Within PBE, RuSi (P6$_3$/mmc) (optimized from the NiAs prototype) is found to have an average volume per atom of 14.4 Å³/atom.
Within SevenNet-0 (machine-learned potential), Cs4SnGeBr12 (R-3m) is found to have a Hill-averaged shear modulus G$_H$ of 2.63 GPa, a Hill-averaged Young's modulus of 7.08 GPa, a C$_{11}$ of 11.50 GPa, a C$_{12}$ of 5.93 GPa, a C$_{13}$ of 5.46 GPa and a C$_{33}$ of 11.80 GPa.